With BEEF-vdW, we obtain for Lu₂MgO₄ in Imma, #74 (remark: doubtful) a m_h* (harmonic average over directions) of 2.089 m0.